Simulation summary

r2SCAN gives the (011) face of La5V3O7S6 [Pmmn] (terminated by S over O (out of OS), V (out of VO), half a layer of La, O (out of VO), LaOS, S (out of OS) and O) a perpendicular relaxation of the outermost sulfur atoms away from the slab's central plane of -0.04 Å.